An O atom (bonded to 1 In, 1 Ga and 1 Zn; 3.32 Å from the defect) at interstitial H (charge -1; as H on metal; nearest metals In at 1.9 Å, In at 2.0 Å, In at 3.6 Å, In at 3.7 Å and In at 3.7 Å) in low-density amorphous InGaZnO4 (5.53 g/cm³) was studied in HSE06 on r2SCAN geometries (remark: such values missed their lab check; a learned potential made the glass; usually not the lowest form at this charge), where its quadrupole coupling C_Q of ¹⁷O equals -5.62 MHz.